Task: estimate the r2SCAN+rVV10 result for Mg3NiIn3Ge2 [P-62m, no. 189].
Answer: computed energy gap 0.0 eV

Task: estimate the HSE06 hybrid DFT result for Mg3N2 [P63/mmc, no. 194].
Answer: computed direct gap E_g,dir 2.534 eV
In experiments on Mg3N2 (anti-bixbyite, Ia-3), the band gap is 2.8 eV.

Task: estimate the GGA-PBEsol result for a neutral vacant vanadium site in Ba2SrV2O8 [R-3m, no. 166] (26-atom cell) (remark: doubtful: the cell's symmetry or starting geometry may have kept it from a lower structure).
Answer: cell spin magnetic moment 1 Bohr magnetons and maximum local spin moment 0.245 Bohr magnetons

Task: estimate the HSE06 hybrid DFT result for the (100) surface plane of Ta5Au [Cmmm, no. 65] (6.9 Å film) (remark: doubtful: it includes the strain energy of another functional's geometry).
Answer: surface formation energy 2.8 J/m^2

Q: What does DFT-LDA give for a neutral vacant Au site (next to 5 Au and 7 Cu) in Au5Cu7 [C2/m, no. 12] (36-atom cell, Cu-rich) (remark: doubtful: it includes the strain energy of another functional's geometry)?
A: The E_f is 2.0 eV.

Q: What does r2SCAN+SOC give for Ga substituting for As (4-fold site) in LaCoNiAs2 [Cmme] (1 in 12)?
A: The ΔE_sub is 0.9 eV.

Q: What does rev-vdW-DF2 give for the (10-11) surface plane of TiAg2 [P6/mmm, no. 191] (4.5 Å film) (remark: doubtful: it includes the strain energy of another functional's geometry)?
A: The surface formation energy is 1.3 J/m^2.

Q: What does DFT-LDA give for Mg5SbZn3S9 [P1, no. 1] (middle pair) (remark: doubtful)?
A: The computed widest band gap in the vicinity of the Fermi level is 0.995 eV.

Task: estimate the HISS+SOC result for a slab cut parallel to the (11-20) plane of TlCdInBr6 (about 10 Å thick).
Answer: computed energy gap 4.1 eV

Q: What does rMS-RPBEl give for V2AuS4 [Imm2, no. 44] (remark: doubtful: it includes the strain energy of another functional's geometry)?
A: The E_f is -0.7 eV/atom.

Q: What does r2SCAN meta-GGA give for the (100) surface of Nb2TiMoC4 [I-4m2] (8.8 Å film)?
A: The surface formation energy is 1.5 J/m^2.

Q: What does HSE06 hybrid DFT give for a Bi dopant on a S site (site 2 of 3) in Mg2Cd3S3Te2 [Cm, no. 8] (1 in 9) (remark: doubtful: it includes the strain energy of another functional's geometry)?
A: The ΔE_sub is 3.0 eV.